formula; space group; system; expt.; method; result
CrNi5C2N2; Cm; at 3 GPa; -; DFT (LDA); D(E) averaged from about 0.2 eV below to about 0.2 eV above E_F 0.586 states/eV per atom
monoclinic bismuth tantalum selenide BiTaSe4; C2/m; -; -; r²SCAN+D3(BJ); D(E) averaged from about 0.2 eV below to about 0.2 eV above E_F 0.112 states/eV per atom
hexagonal lanthanum nickel antimonide LaNiSb; P6_3/mmc; -; -; DFT-PBEsol; D(E) averaged from about 0.2 eV below to about 0.2 eV above E_F 0.511 states/eV per atom
monoclinic ReSe3TeV; Pm; -3% (001) biaxial strain; -; DFT (LDA); D(E) averaged from about 0.2 eV below to about 0.2 eV above E_F 0.412 states/eV per atom
monoclinic barium calcium tantalum oxide Ba2CaTaO6; C2/m; -; -; DFT (r2SCAN); D(E) averaged from about 0.2 eV below to about 0.2 eV above E_F 0.945 states/eV per atom
6R-Se2Ta; -; external pressure of 4.5 GPa; -; optB88-vdW; D(E) averaged from about 0.2 eV below to about 0.2 eV above E_F 0.571 states/eV per atom
Pb3Te4; R-3m; -; -; rev-vdW-DF2; D(E) averaged from about 0.2 eV below to about 0.2 eV above E_F 0.693 states/eV per atom
rhombohedral chromium cobalt carbide Cr2Co2C; R-3m; -; -; vdW-DF2; "D(E) averaged from about 0.2 eV below to about 0.2 eV above E_F 1.391 states/eV per atom; spin polarization P close to the Fermi level -21.62 %; largest local spin magnetic moment μ_spin 1.459 μ_B"
hexagonal hafnium nitride HfN; P6_3/mmc; -0.75% uniaxial strain parallel to [0001]; -; MS-PBEl; "D(E) averaged from about 0.2 eV below to about 0.2 eV above E_F 0.244 states/eV per atom; strain-induced change in total energy 1.191 meV per atom; uniaxial stress σ (positive in tension) -4.040 GPa"
tetragonal zirconium titanium nitride ZrTi2N3; I4/mmm; -1.5% uniaxial strain parallel to [110]; -; hybrid DFT (HSE06); D(E) averaged from about 0.2 eV below to about 0.2 eV above E_F 0.284 states/eV per atom
tetragonal Sr-Mg-Hg compound SrMg2Hg2; I4/mmm; +0.8% (100) biaxial strain; -; DFT (r2SCAN); D(E) averaged from about 0.2 eV below to about 0.2 eV above E_F 0.525 states/eV per atom
tetragonal Ag-Cu compound AgCu; P4/mmm; -; -; DFT (r2SCAN); "D(E) averaged from about 0.2 eV below to about 0.2 eV above E_F 0.280 states/eV per atom; mean magnitude of the group velocity on the Fermi surface 10.42 10⁵ m/s"
monoclinic Cr-Pd-Au compound CrPd3Au; C2/c; spin-polarized, FM; -; DFT-PBEsol; "D(E) averaged from about 0.2 eV below to about 0.2 eV above E_F 1.196 states/eV per atom; spin polarization P close to the Fermi level 57.64 %; largest local spin magnetic moment μ_spin 3.054 μ_B"
cubic chromium hydride CrH3; Pm-3m; -; -; rSCAN; "D(E) averaged from about 0.2 eV below to about 0.2 eV above E_F 0.170 states/eV per atom; mean magnitude of the group velocity on the Fermi surface 4.988 10⁵ m/s; spin polarization P close to the Fermi level -40.34 %; largest local spin magnetic moment μ_spin 2.611 μ_B"
monoclinic titanium zirconium vanadium telluride TiZrVTe6; Cm; -0.8% (001) biaxial strain; -; MS-PBEl; "D(E) averaged from about 0.2 eV below to about 0.2 eV above E_F 0.326 states/eV per atom; spin polarization P close to the Fermi level 31.58 %; largest local spin magnetic moment μ_spin 1.777 μ_B"
cubic Fe-Al compound Fe3Al; Fm-3m; (111) biaxial strain, ε_∥ = +2%, ε_⊥ = 0; unstrained Fe3Al (Fm-3m): ordered moment 2.14 μB (for Fe, Fe I site); DFT (r2SCAN); "D(E) averaged from about 0.2 eV below to about 0.2 eV above E_F 0.877 states/eV per atom; mean magnitude of the group velocity on the Fermi surface 3.094 10⁵ m/s; spin polarization P close to the Fermi level -62.44 %; largest local spin magnetic moment μ_spin 2.735 μ_B"
cubic Zr-Cu-Sn compound Zr6CuSn; Pm-3; +2% uniaxial deformation along [111], cell otherwise fixed; -; DFT (r2SCAN); "D(E) averaged from about 0.2 eV below to about 0.2 eV above E_F 0.711 states/eV per atom; strain-induced change in total energy 4.175 meV per atom; uniaxial stress σ (positive in tension) 3.168 GPa"
Hf3Fe; P4/mmm; -; -; DFT-PBEsol; "D(E) averaged from about 0.2 eV below to about 0.2 eV above E_F 1.127 states/eV per atom; mean magnitude of the group velocity on the Fermi surface 3.017 10⁵ m/s; spin polarization P close to the Fermi level 4.71 %; largest local spin magnetic moment μ_spin 0.272 μ_B; relative energy vs. the Cmcm polymorph 48.80 meV per atom"
monoclinic Ba-Hg compound Ba5Hg; C2/m; -; -; DFT (r2SCAN); "D(E) averaged from about 0.2 eV below to about 0.2 eV above E_F 1.188 states/eV per atom; modulus of rigidity (Hill average) 6.81 GPa; modulus of elasticity (Hill average) 16.80 GPa; Poisson's ratio (Hill) 0.234; polycrystalline longitudinal sound velocity 2.096 km s⁻¹; aggregate shear-wave velocity V_S 1.234 km s⁻¹"
tetragonal Ta-Ni compound Ta4Ni; I4/m; -; -; DFT-PBEsol; D(E) averaged from about 0.2 eV below to about 0.2 eV above E_F 1.065 states/eV per atom
monoclinic Cr-Pd-Pt compound Cr2Pd3Pt5; Pm; antiferromagnetic order between adjacent (001) planes; -; vdW-DF2; "D(E) averaged from about 0.2 eV below to about 0.2 eV above E_F 1.218 states/eV per atom; largest local spin magnetic moment μ_spin 2.873 μ_B"
SrAuAs; P-6m2; +2.4% biaxial strain in the (0001) plane, other dimensions held; -; hybrid DFT (HSE06); D(E) averaged from about 0.2 eV below to about 0.2 eV above E_F 0.030 states/eV per atom
orthorhombic Mo-W-Co-Ni compound MoWCo4Ni2; Cmmm; +2.4% (010) biaxial strain; -; DFT (LDA); D(E) averaged from about 0.2 eV below to about 0.2 eV above E_F 1.234 states/eV per atom
hexagonal Hf4MgN2Se; P-6m2; -; -; DFT (r2SCAN); D(E) averaged from about 0.2 eV below to about 0.2 eV above E_F 0.397 states/eV per atom